Calculated properties

Formula & Symmetry & Theory & Remark & Lowest ω_opt(Γ) (< 0 if imaginary) [1/cm] \\
\hline
tetragonal Mg₄La₅Al & #123 & PET-OMat-S (machine-learned potential) & - & 43.15 \\
monoclinic InSbS & #12 & PET-OMat-S+D3(BJ) (machine-learned potential) & - & 44.85 \\
Sc6GeS5 & C2/m & SevenNet-0 (machine-learned potential) & - & 94.79 \\
rhombohedral ordered In₀.₆Ga₀.₄P₀.₈Sb₀.₂ & #160 & PET-OMAD-S (machine-learned potential) & - & 27.73 \\
orthorhombic Ni₂SnSb & #59 & PBEsol & - & 73.61 \\
trigonal WCoNi₂Si₅ & #156 & PBEsol & - & 94.24 \\
tetragonal Ti₃RuPd₄ & #123 & PET-OMAD-S (machine-learned potential) & - & 69.57 \\
orthorhombic Sr₂PdO₄ & #55 & PBEsol & - & 74.91 \\
orthorhombic Ba₂PtAuAl₄ & #38 & PBEsol & - & 60.26 \\
rhombohedral Mg₄PdZn₂ & #166 & PET-OMat-S (machine-learned potential) & - & 75.22 \\
rhombohedral Y₂Pd₆B & #166 & PET-MAD-S 1.6 (machine-learned potential) & doubtful & 59.93 \\
CaMgAu2 & P4/mmm & PBEsol & - & 63.53 \\
monoclinic Ca₂Zn₃Al & #8 & PBEsol & - & 86.74 \\
BaCaLa & P4/nmm & PBEsol & - & 28.70 \\
tetragonal Y₅IrZn₄ & #123 & SevenNet-l3i5 (machine-learned potential) & - & 38.32 \\
ZrTa2 & P63/mmc & PET-MAD-S 1.6 (machine-learned potential) & - & 75.23 \\
rhombohedral Co₃Ni & #166 & PBEsol & - & 114.9 \\
monoclinic Sr₂InSn & #11 & MACE-MPA-0 (machine-learned potential) & - & 44.71 \\
orthorhombic ordered AlAs₀.₂Sb₀.₈ & #44 & MACE-MPA-0 (machine-learned potential) & - & 53.41 \\
Fe2CoNi4 & I4/mmm & MEAM (force field) & - & 73.28 \\
TaRu2Ge & I4/mmm & PBEsol & - & 118.3 \\
TiCu3 & P63/mmc & PET-OMAD-S (machine-learned potential) & - & 79.16 \\
rhombohedral CuInSn & #166 & PET-OMat-S (machine-learned potential) & - & 51.31 \\
Rh5Cu & C2/m & MACE-MPA-0 (machine-learned potential) & - & 126.5 \\